We ran r2SCAN+rVV10 on Sr-doped antipolar orthorhombic Pbca ZrO2 with 3.12% Sr on the cation sites and 1.56% charge-compensating O vacancies on the O sites (-1% biaxial strain relative to the polar phase's (111) plane, lowest-energy orientation for this phase, one Zr31SrO63 SQS cell) (remark: not checked against measurements) and found that its shortest edge of the pseudocubic cell is 5.031 Å, its middle edge of the pseudocubic cell is 5.094 Å and its longest edge of the pseudocubic cell is 5.256 Å.
When antipolar orthorhombic (Pbca) HfO2 with Be on 9.38% of the cation sites and compensating vacancies on 4.69% of the O sites (stress-free, one quasi-random Hf29Be3O61 cell) is calculated with r2SCAN+rVV10 (remark: not checked against measurements), the shortest edge of the pseudocubic cell is 4.995 Å, the middle edge of the pseudocubic cell is 5.061 Å and the longest edge of the pseudocubic cell is 5.190 Å.
When Lu/Nb co-doped tetragonal ZrO2 (P42/nmc) with 12.5% Lu and 12.5% Nb on the cation sites (zero pressure, one Zr24Lu4Nb4O64 SQS) is calculated with HSE06 (remark: not checked against measurements), the shortest edge of the pseudocubic cell is 5.091 Å, the middle edge of the pseudocubic cell is 5.107 Å and the longest edge of the pseudocubic cell is 5.195 Å.
We ran r2SCAN on non-polar orthorhombic (Pbcn) HfO2 with Mn on 6.25% of the cation sites and compensating vacancies on 3.12% of the O sites (stress-free, one quasi-random Hf30Mn2O62 cell) (remark: not checked against measurements) and found that its shortest edge of the pseudocubic cell is 4.912 Å, its middle edge of the pseudocubic cell is 5.231 Å and its longest edge of the pseudocubic cell is 5.722 Å.
We ran HSE06 on monoclinic ZrO2, space group P21/c, doped with lutetium (18.8% of cation sites) and containing 4.69% compensating oxygen vacancies (zero pressure, one Zr26Lu6O61 SQS) (remark: not checked against measurements; the monoclinic phase is strongly distorted) and found that its shortest edge of the pseudocubic cell is 5.195 Å, its middle edge of the pseudocubic cell is 5.199 Å and its longest edge of the pseudocubic cell is 5.332 Å.
We ran LDA on Dy-doped antipolar orthorhombic Pbca HfO2 with 18.8% Dy on the cation sites and 4.69% charge-compensating O vacancies on the O sites (zero pressure, one Hf26Dy6O61 SQS) (remark: not checked against measurements; a more distorted form of the stress-free antipolar phase is lower) and found that its shortest edge of the pseudocubic cell is 5.029 Å, its middle edge of the pseudocubic cell is 5.075 Å and its longest edge of the pseudocubic cell is 5.198 Å.
When HfO2 in the antipolar Pbca structure, dual-substituted on the cation sublattice with 6.25% Lu and 6.25% Nb (zero pressure, one Hf28Lu2Nb2O64 SQS) is calculated with LDA (remark: not checked against measurements), the shortest edge of the pseudocubic cell is 4.951 Å, the middle edge of the pseudocubic cell is 5.006 Å and the longest edge of the pseudocubic cell is 5.178 Å.
When Ca/W co-doped tetragonal Hf0.5Zr0.5O2 (P42/nmc) with 6.25% Ca and 6.25% W on the cation sites (zero pressure, one Hf14Zr14Ca2W2O64 SQS) is calculated with LDA (remark: not checked against measurements; the tetragonal cell is distorted, and is tetragonal only on average), the shortest edge of the pseudocubic cell is 5.035 Å, the middle edge of the pseudocubic cell is 5.060 Å and the longest edge of the pseudocubic cell is 5.118 Å.
We ran r2SCAN on tetragonal (P42/nmc) HfO2 with Ce on 6.25% of the cation sites (clamped to the polar phase's (001) plane at 0% biaxial strain, in its own lowest orientation, one quasi-random Hf30Ce2O64 cell) (remark: not checked against measurements; the tetragonal cell has distorted in this method) and found that its shortest edge of the pseudocubic cell is 5.058 Å, its middle edge of the pseudocubic cell is 5.114 Å and its longest edge of the pseudocubic cell is 5.268 Å.
When tetragonal (P42/nmc) HfO2 with La on 12.5% of the cation sites and compensating vacancies on 3.12% of the O sites, with the dopants clustered on neighbouring sites (Hf28La4O62 supercell, zero stress) is calculated with r2SCAN+rVV10 (remark: not checked against measurements; the tetragonal cell is distorted, and is tetragonal only on average), the shortest edge of the pseudocubic cell is 5.133 Å, the middle edge of the pseudocubic cell is 5.156 Å and the longest edge of the pseudocubic cell is 5.213 Å.
When Pbcn-phase Hf0.5Zr0.5O2 with Sn substituting 12.5% of the cations (zero pressure, one Hf14Zr14Sn4O64 SQS) is calculated with r2SCAN (remark: not checked against measurements), the shortest edge of the pseudocubic cell is 4.931 Å, the middle edge of the pseudocubic cell is 5.223 Å and the longest edge of the pseudocubic cell is 5.725 Å.
We ran LDA on monoclinic (P21/c) ZrO2 with La on 3.12% of the cation sites and Nb on 3.12% of the cation sites (stress-free, one quasi-random Zr30LaNbO64 cell) (remark: not checked against measurements) and found that its shortest edge of the pseudocubic cell is 5.097 Å, its middle edge of the pseudocubic cell is 5.196 Å and its longest edge of the pseudocubic cell is 5.237 Å.
We ran r2SCAN on tetragonal P42/nmc HfO2 with Er substituting 6.25% of the cation sites and charge-compensating vacancies on 1.56% of the O sites (0% biaxial strain relative to the polar phase's (111) plane, lowest-energy orientation for this phase, one Hf30Er2O63 SQS cell) (remark: not checked against measurements; the tetragonal cell is distorted, and is tetragonal only on average) and found that its shortest edge of the pseudocubic cell is 5.087 Å, its middle edge of the pseudocubic cell is 5.100 Å and its longest edge of the pseudocubic cell is 5.182 Å.
We ran r2SCAN on tetragonal (P42/nmc) Hf0.5Zr0.5O2 with La on 12.5% of the cation sites and compensating vacancies on 3.12% of the O sites (clamped to the polar phase's (111) plane at 0% biaxial strain, in its own lowest orientation, one quasi-random Hf14Zr14La4O62 cell) (remark: not checked against measurements; the tetragonal cell is distorted, and is tetragonal only on average) and found that its shortest edge of the pseudocubic cell is 5.181 Å, its middle edge of the pseudocubic cell is 5.186 Å and its longest edge of the pseudocubic cell is 5.197 Å.
When monoclinic ZrO2, space group P21/c, with Ti substituted on 6.25% of the cation sublattice (-2% biaxial strain relative to the polar phase's (001) plane, lowest-energy orientation for this phase, one Zr30Ti2O64 SQS cell) is calculated with LDA (remark: not checked against measurements), the shortest edge of the pseudocubic cell is 4.895 Å, the middle edge of the pseudocubic cell is 5.097 Å and the longest edge of the pseudocubic cell is 5.302 Å.
We ran r2SCAN on tetragonal P42/nmc ZrO2 with Al substituting 6.25% of the cation sites and charge-compensating vacancies on 1.56% of the O sites (-3% biaxial strain relative to the polar phase's (111) plane, lowest-energy orientation for this phase, one Zr30Al2O63 SQS cell) (remark: not checked against measurements) and found that its shortest edge of the pseudocubic cell is 5.068 Å, its middle edge of the pseudocubic cell is 5.078 Å and its longest edge of the pseudocubic cell is 5.272 Å.
We ran r2SCAN on m-HfO2 (P21/c) with 12.5 cat.% Si clustered on adjacent cation sites (Hf28Si4O64 supercell, zero stress) (remark: not checked against measurements; the monoclinic phase is strongly distorted) and found that its shortest edge of the pseudocubic cell is 5.023 Å, its middle edge of the pseudocubic cell is 5.069 Å and its longest edge of the pseudocubic cell is 5.338 Å.
When monoclinic (P21/c) ZrO2 with Al on 3.12% and Gd on 3.12% of cation sites and compensating vacancies on 1.56% of O sites (zero pressure, one Zr30AlGdO63 SQS) is calculated with PBEsol (remark: not checked against measurements), the shortest edge of the pseudocubic cell is 5.139 Å, the middle edge of the pseudocubic cell is 5.206 Å and the longest edge of the pseudocubic cell is 5.284 Å.
We ran LDA on P42/nmc-phase HfO2 with 3.12% La and 3.12% Gd cation substitution, compensated by vacancies on 1.56% of the O sites (zero pressure, one Hf30LaGdO63 SQS) (remark: not checked against measurements; the tetragonal cell is distorted, and is tetragonal only on average) and found that its shortest edge of the pseudocubic cell is 5.048 Å, its middle edge of the pseudocubic cell is 5.049 Å and its longest edge of the pseudocubic cell is 5.111 Å.
When Pbcn-phase HfO2 with Si substituting 3.12% of the cations (zero pressure, one Hf31SiO64 SQS) is calculated with PBEsol (remark: not checked against measurements), the shortest edge of the pseudocubic cell is 4.888 Å, the middle edge of the pseudocubic cell is 5.172 Å and the longest edge of the pseudocubic cell is 5.683 Å.
When monoclinic Hf0.5Zr0.5O2, space group P21/c, with Ce substituted on 6.25% of the cation sublattice (0% biaxial strain relative to the polar phase's (001) plane, lowest-energy orientation for this phase, one Hf15Zr15Ce2O64 SQS cell) is calculated with r2SCAN (remark: not checked against measurements), the shortest edge of the pseudocubic cell is 5.078 Å, the middle edge of the pseudocubic cell is 5.286 Å and the longest edge of the pseudocubic cell is 5.317 Å.
We ran HSE06 on monoclinic HfO2, space group P21/c, with C substituted on 3.12% of the cation sublattice (zero pressure, one Hf31CO64 SQS) (remark: not checked against measurements) and found that its shortest edge of the pseudocubic cell is 5.143 Å, its middle edge of the pseudocubic cell is 5.162 Å and its longest edge of the pseudocubic cell is 5.308 Å.
When tetragonal P42/nmc ZrO2 with Gd substituting 6.25% of the cation sites and charge-compensating vacancies on 1.56% of the O sites (+2% biaxial strain relative to the polar phase's (001) plane, lowest-energy orientation for this phase, one Zr30Gd2O63 SQS cell) is calculated with r2SCAN+rVV10 (remark: not checked against measurements; the tetragonal cell is distorted, and is tetragonal only on average), the shortest edge of the pseudocubic cell is 5.102 Å, the middle edge of the pseudocubic cell is 5.190 Å and the longest edge of the pseudocubic cell is 5.382 Å.
When monoclinic ZrO2, space group P21/c, doped with barium (3.12% of cation sites) and containing 1.56% compensating oxygen vacancies (+3% biaxial strain relative to the polar phase's (001) plane, lowest-energy orientation for this phase, one Zr31BaO63 SQS cell) is calculated with r2SCAN (remark: not checked against measurements), the shortest edge of the pseudocubic cell is 5.141 Å, the middle edge of the pseudocubic cell is 5.227 Å and the longest edge of the pseudocubic cell is 5.467 Å.
We ran PBEsol on tetragonal (P42/nmc) ZrO2 with N on 3.12% of the anion sites and F on 3.12% of the anion sites (stress-free, Zr32O60N2F2 cell) (remark: not checked against measurements) and found that its shortest edge of the pseudocubic cell is 5.080 Å, its middle edge of the pseudocubic cell is 5.080 Å and its longest edge of the pseudocubic cell is 5.187 Å.
We ran r2SCAN+rVV10 on Ti-substituted HfO2 with the tetragonal P42/nmc structure and an Ti cation fraction of 12.5% (+2% biaxial strain relative to the polar phase's (001) plane, lowest-energy orientation for this phase, one Hf28Ti4O64 SQS cell) (remark: not checked against measurements; the tetragonal cell is distorted, and is tetragonal only on average) and found that its shortest edge of the pseudocubic cell is 4.994 Å, its middle edge of the pseudocubic cell is 5.077 Å and its longest edge of the pseudocubic cell is 5.316 Å.
We ran r2SCAN on non-polar orthorhombic (Pbcn) HfO2 with Sc on 6.25% of the cation sites, compensating vacancies on 1.56% of the O sites and uncompensated vacancies on 3.12% of the O sites (zero pressure, one Hf30Sc2O61 SQS) (remark: not checked against measurements) and found that its shortest edge of the pseudocubic cell is 4.905 Å, its middle edge of the pseudocubic cell is 5.216 Å and its longest edge of the pseudocubic cell is 5.711 Å.
When tetragonal P42/nmc HfO2 with In substituting 12.5% of the cation sites and charge-compensating vacancies on 3.12% of the O sites (zero pressure, one Hf28In4O62 SQS) is calculated with r2SCAN+rVV10 (remark: not checked against measurements; the tetragonal cell is distorted, and is tetragonal only on average), the shortest edge of the pseudocubic cell is 5.074 Å, the middle edge of the pseudocubic cell is 5.081 Å and the longest edge of the pseudocubic cell is 5.127 Å.
We ran r2SCAN+rVV10 on charge-compensated Sc-doped HfO2, space group Pbcn (No. 60), 12.5% cation-site doping, 3.12% of O sites vacant (zero pressure, one Hf28Sc4O62 SQS) (remark: not checked against measurements) and found that its shortest edge of the pseudocubic cell is 4.940 Å, its middle edge of the pseudocubic cell is 5.192 Å and its longest edge of the pseudocubic cell is 5.623 Å.
We ran r2SCAN on non-polar orthorhombic (Pbcn) HfO2 with uncompensated vacancies on 4.69% of the O sites (Hf32O61 supercell, zero stress) (remark: not checked against measurements) and found that its shortest edge of the pseudocubic cell is 4.928 Å, its middle edge of the pseudocubic cell is 5.191 Å and its longest edge of the pseudocubic cell is 5.685 Å.
We ran r2SCAN+rVV10 on In/Ta co-doped orthorhombic Pbcn ZrO2 with 12.5% In and 12.5% Ta on the cation sites (zero pressure, one Zr24In4Ta4O64 SQS) (remark: not checked against measurements) and found that its shortest edge of the pseudocubic cell is 4.967 Å, its middle edge of the pseudocubic cell is 5.195 Å and its longest edge of the pseudocubic cell is 5.675 Å.
We ran r2SCAN+rVV10 on tetragonal (P42/nmc) HfO2 with Lu on 18.8% of the cation sites and compensating vacancies on 4.69% of the O sites (stress-free, one quasi-random Hf26Lu6O61 cell) (remark: not checked against measurements; the tetragonal cell is distorted, and is tetragonal only on average; nearer to cubic than to tetragonal) and found that its shortest edge of the pseudocubic cell is 5.096 Å, its middle edge of the pseudocubic cell is 5.099 Å and its longest edge of the pseudocubic cell is 5.101 Å.